{"compound": "vacuum-separated ZrO2 (111) slab containing 5 cation planes and constructed from the non-centrosymmetric orthorhombic structure (space group Pca2_1)", "system": "polar axis c, in-plane lattice relaxed, with areas as cut, with 1 × (OH⁻ added on the positive face and H⁺ added on the negative face) per 46 Å² cell", "method": "r2SCAN+rVV10", "remark": "not checked against measurements", "mean Bader charge of the cations in cation layer 1 from the face the polarization points toward [e]": 2.65, "mean Bader charge of the cations in cation layer 2 from the face the polarization points toward [e]": 2.68, "mean Bader charge of the cations in cation layer 3 from the face the polarization points toward [e]": 2.68, "mean Bader charge of the cations in cation layer 4 from the face the polarization points toward [e]": 2.68, "mean Bader charge of the cations in cation layer 5 from the face the polarization points toward [e]": 2.65}
{"compound": "unsupported (101) nanosheet comprising 3 cationic layers of m-HfO2 (P21/c)", "system": "clean surface", "method": "r2SCAN+rVV10", "remark": "not checked against measurements; the film left that phase as it relaxed, and what it became depends on the search", "mean Bader charge of the cations in cation layer 1, counted inward from the surface and averaged over the two faces [e]": 2.55, "mean Bader charge of the cations in cation layer 2, counted inward from the surface and averaged over the two faces [e]": 2.62}
{"compound": "a free-standing (001) film of 2 cation layers cut from tetragonal (P42/nmc) Hf0.5Zr0.5O2", "system": "indexed on a 3.6 × 3.6 × 5.2 Å cell, Hf and Zr in alternate planes, bare, held to its symmetry", "method": "r2SCAN+rVV10", "remark": "not checked against measurements; keeps its phase only while its symmetry is held", "mean Bader charge of the cations in cation layer 1, counted inward from the surface and averaged over the two faces [e]": 2.59}